Computed values

1. Cr2Fe [Fmmm, #69]: MEAM (force field) bulk modulus 187 GPa
2. CuPt3Co4O8 [R-3m, #166]: PET-OMAD-S (machine-learned potential) bulk modulus 241 GPa
3. La2ZrScBiSb [Imm2, #44]: DFT-PBEsol bulk modulus 69 GPa
4. CsRbLi2Mo2O8 [P3]: MACE-MPA-0 (machine-learned potential) bulk modulus 26 GPa
5. In3Se4 [R-3m, #166]: rVV10 bulk modulus 40 GPa
6. ordered PbSe0.25Te0.25S0.5 [Cmmm, #65]: DFT-r2SCAN bulk modulus 51 GPa
7. MgY6Ru5 [Immm, #71]: DFT-PBEsol bulk modulus 107 GPa
8. Ti4CoNi3Si4 [Pm, #6]: PET-OMat-S (machine-learned potential) bulk modulus 168 GPa
9. VNi2Zn [P4/mmm, #123]: PET-OMat-S (machine-learned potential) bulk modulus 168 GPa
10. Cu3In2 [P-3m1, #164]: SevenNet-0 (machine-learned potential) bulk modulus 84 GPa
11. ordered Cs0.5Li0.5CuBr2 [I222, #23]: DFT-PBEsol bulk modulus 10 GPa
12. Ti2CAs [P63/mmc, #194]: DFT-PBEsol bulk modulus 182 GPa
13. Ti2Pd2Sn [R-3m]: DFT-PBEsol bulk modulus 150 GPa
14. Ca2SnTe3 [Immm, #71]: DFT-PBEsol bulk modulus 42 GPa
15. Cd3SnTe4 [Pm-3m, #221]: MACE-MPA-0 (machine-learned potential) bulk modulus 42 GPa
16. Ti2GaC [R-3m, #166]: PET-MAD-S 1.6 (machine-learned potential) bulk modulus 139 GPa